Calculated properties

Calculations on Hf2 Ir1 Zn1 in P21/m with r2SCAN yield a field gradient Vzz (Ir) of 32.3 ×10²¹ V/m², a field gradient's asymmetry (Ir) of 0.29, a quadrupole coupling size (Ir) of 637 MHz and a highest NQR line (Ir) of 323 MHz.
With r2SCAN, we obtain for Au1 Ba2 Si3 in Fddd a field gradient Vzz (Au) of 49.0 ×10²¹ V/m², a field gradient's asymmetry (Au) of 0.03, a quadrupole coupling size (Au) of 648 MHz and a highest NQR line (Au) of 324 MHz.
With r2SCAN+rVV10, we obtain for Au1 Ba2 Pt3 Sb4 in P-4m2 a field gradient Vzz (Au) of -6.96 ×10²¹ V/m² and a field gradient's asymmetry (Au) of 0.00.
With r2SCAN+rVV10, we obtain for Au1 Sb2 Y6 in P-62m a field gradient Vzz (Au) of 15.4 ×10²¹ V/m², a field gradient's asymmetry (Au) of 0.00, a quadrupole coupling size (Au) of 203 MHz and a highest NQR line (Au) of 102 MHz.
With r2SCAN, we obtain for Ba2 In3 Sr2 in R-3m a field gradient Vzz (Ba) of -3.62 ×10²¹ V/m², a field gradient's asymmetry (Ba) of 0.00, a quadrupole coupling size (Ba) of 20.7 MHz and a highest NQR line (Ba) of 10.3 MHz.
Calculations on ScAuSi in P-62m with r2SCAN yield a field gradient Vzz (Au) of -9.85 ×10²¹ V/m² and a field gradient's asymmetry (Au) of 0.89.
With r2SCAN, we obtain for Au2 Pd1 Pt1 Sn6 in P21/c a field gradient Vzz (Pt) of 11.5 ×10²¹ V/m² and a field gradient's asymmetry (Pt) of 0.18.
Calculations on Ge2 Ni1 Pt1 in Pmn21 with r2SCAN yield a field gradient Vzz (Pt) of 8.47 ×10²¹ V/m² and a field gradient's asymmetry (Pt) of 0.62.
Calculations on Au1 In3 Y1 in I4mm with r2SCAN yield a field gradient Vzz (Au) of -2.28 ×10²¹ V/m², a field gradient's asymmetry (Au) of 0.00, a quadrupole coupling size (Au) of 30.1 MHz and a highest NQR line (Au) of 15.1 MHz.
With r2SCAN+rVV10, we obtain for Ba2IrNSe in P4/mmm a field gradient Vzz (Ir) of -61.2 ×10²¹ V/m² and a field gradient's asymmetry (Ir) of 0.00.
Calculations on Nb1 Pt1 Ti2 in P42/mmc with r2SCAN yield a field gradient Vzz (Pt) of 4.59 ×10²¹ V/m² and a field gradient's asymmetry (Pt) of 0.23.
With r2SCAN, we obtain for Hf2AuAl in Amm2 a field gradient Vzz (Au) of 37.5 ×10²¹ V/m², a field gradient's asymmetry (Au) of 0.05, a quadrupole coupling size (Au) of 496 MHz and a highest NQR line (Au) of 248 MHz.
With r2SCAN, we obtain for Au1 La2 Pd4 Zn3 in P-4m2 a field gradient Vzz (Au) of 0.02 ×10²¹ V/m².
Calculations on ordered PtIn0.5Ga0.5 in Pmmn with r2SCAN yield a field gradient Vzz (Pt) of -35.3 ×10²¹ V/m² and a field gradient's asymmetry (Pt) of 0.06.
Calculations on Ca1 Ga2 Ir2 in I4/mmm with r2SCAN yield a field gradient Vzz (Ir) of 24.0 ×10²¹ V/m² and a field gradient's asymmetry (Ir) of 0.00.
With r2SCAN+rVV10, we obtain for Tl2Au2PuSe4 in C2/m a field gradient Vzz (Au) of 6.65 ×10²¹ V/m², a field gradient's asymmetry (Au) of 0.68, a quadrupole coupling size (Au) of 88.0 MHz and a highest NQR line (Au) of 47.3 MHz.
With r2SCAN, we obtain for Ca1 Ir1 O6 Si1 in P-31c a field gradient Vzz (Ir) of 8.80 ×10²¹ V/m² and a field gradient's asymmetry (Ir) of 0.10.
Calculations on Ga1 Pt1 Rh6 in C2/m with r2SCAN yield a field gradient Vzz (Pt) of -4.00 ×10²¹ V/m² and a field gradient's asymmetry (Pt) of 0.15.
Calculations on NiAlIrO6 in P-31c with r2SCAN+U yield a field gradient Vzz (Ni) of 0.18 ×10²¹ V/m², a quadrupole coupling size (Ni) of 0.717 MHz, a highest NQR line (Ni) of 0.359 MHz and a field gradient Vzz (Al) of 0.19 ×10²¹ V/m².
With r2SCAN, we obtain for Ir1 Sr2 in C2/m a field gradient Vzz (Ir) of 4.73 ×10²¹ V/m², a field gradient's asymmetry (Ir) of 0.95, a quadrupole coupling size (Ir) of 93.4 MHz and a highest NQR line (Ir) of 53.3 MHz.
Calculations on Ca1 Ir1 Sn2 in Cmcm with r2SCAN yield a field gradient Vzz (Ir) of -7.70 ×10²¹ V/m² and a field gradient's asymmetry (Ir) of 0.77.
With r2SCAN, we obtain for In6 Ir1 Rh5 in P2/m a field gradient Vzz (Ir) of 6.22 ×10²¹ V/m², a field gradient's asymmetry (Ir) of 0.24, a quadrupole coupling size (Ir) of 123 MHz and a highest NQR line (Ir) of 62.0 MHz.
Calculations on Cr3 Ir4 V1 in I4/mmm with r2SCAN yield a field gradient Vzz (Ir) of 10.2 ×10²¹ V/m² and a field gradient's asymmetry (Ir) of 0.13.
Calculations on Y2Pt2Al in C2/c with r2SCAN yield a field gradient Vzz (Pt) of 29.1 ×10²¹ V/m² and a field gradient's asymmetry (Pt) of 0.44.